Computed values

ordered Ba$_4$BiAs$_{0.5}$P$_{0.5}$ (Amm2)
functional: PBEsol
remark: doubtful: it includes the strain energy of another functional's geometry
Ba$_4$BiAs–Ba$_4$BiP mixing energy (Cmcm endmembers as reference): 0.017 meV atom⁻¹